{"compound": "Ru", "space_group": "P63/mmc", "system": "F-H pair (F off-centre on a vacant Ru site and interstitial H), 96-site supercell", "method": "PBEsol on rescaled r²SCAN geometries", "remark": "not checked against measurements; may include binding to the vacancy beside F; the interaction reaches far, so further shells and periodic images may matter", "Eb of the most stable configuration found (Eb > 0 for attraction) [eV]": 0.465}
{"compound": "Mo", "space_group": "Im-3m, #229", "system": "Ni_Mo-C_i pair, 1.96 Å pair in a 108-site cell, 4 host atoms common to both first shells, C–Mo coordination number 4", "method": "RPBE on rescaled r²SCAN geometries", "remark": "not checked against measurements; the interaction reaches far, so further shells and periodic images may matter", "binding energy Eb (positive values indicate an attractive interaction) [eV]": 0.036}